First-principles data

[DFT (LDA)] Ge5Si (Cm), neutral Ge vacancy (next to 4 Ge), 30-atom cell, Si-rich: formation energy = 2.82 eV
[DFT (LDA)] GeBiSbTe4 (R3m), freestanding sheet, 2 monolayers (remark: doubtful): E_vac − E_VBM = 5.38 eV
[DFT-r2SCAN] manganese monophosphide (MnP) (Pnma): magnetization M = 0.76 μB per atom [experiment: saturation moment per atom = 0.645 μB (0 K)]
[MACE-MPA-0 (machine-learned potential)] InAlN2 (P3m1), neutral indium-site vacancy, pure-element reservoirs, 36-atom supercell: formation energy = 4.92 eV